First-principles data

When p-type conduction in zinc-blende gallium phosphide in F-43m, #216 is calculated with PBEsol on HSE06 bands+SOC (remark: The power factor isn't converged with the carriers' mesh of wavevectors), the total DOS mass m_d* at room temperature is 0.87 m₀, the band-edge effective density of states at room temperature is 2.0 ×10¹⁹ per cm³, the S (model, 1e18 cm⁻³, 300 K) is 440 uV/K, the modelled peak thermoelectric power factor at room temperature is 28 μW/(cm K²), the high-frequency dielectric constant ε_∞ is 9.50 and the static relative permittivity is 11.5. When p-type conduction in 1T-tin disulfide is calculated with PBEsol on HSE06 bands+SOC, the total DOS mass m_d* at room temperature is 6.5 m₀, the band-edge effective density of states at room temperature is 42 ×10¹⁹ per cm³, the S (model, 1e18 cm⁻³, 300 K) is 660 uV/K, the modelled peak thermoelectric power factor at room temperature is 8.4 μW/(cm K²), the high-frequency dielectric constant ε_∞ is 6.70 and the static relative permittivity is 13.7. We ran PBEsol on HSE06 bands on conduction electrons in GaAl3N4 in Cm, #8 and found that its total DOS mass m_d* at room temperature is 0.28 m₀, its band-edge effective density of states at room temperature is 0.38 ×10¹⁹ per cm³, its S (model, 1e18 cm⁻³, 300 K) is -300 uV/K, its modelled peak thermoelectric power factor at room temperature is 19 μW/(cm K²), its high-frequency dielectric constant ε_∞ is 4.30 and its static relative permittivity is 8.4. When p-type conduction in monoclinic zirconia in P21/c, #14 is calculated with PBEsol on HSE06 bands, the total DOS mass m_d* at room temperature is 3.6 m₀, the band-edge effective density of states at room temperature is 17 ×10¹⁹ per cm³, the S (model, 1e18 cm⁻³, 300 K) is 610 uV/K, the modelled peak thermoelectric power factor at room temperature is 4.5 μW/(cm K²), the high-frequency dielectric constant ε_∞ is 4.60 and the static relative permittivity is 20.5. When holes in Zn4Se3S in P-43m is calculated with PBEsol on HSE06 bands+SOC, the total DOS mass m_d* at room temperature is 1.1 m₀, the band-edge effective density of states at room temperature is 2.8 ×10¹⁹ per cm³, the S (model, 1e18 cm⁻³, 300 K) is 460 uV/K, the modelled peak thermoelectric power factor at room temperature is 8.9 μW/(cm K²), the high-frequency dielectric constant ε_∞ is 5.90 and the static relative permittivity is 9.0.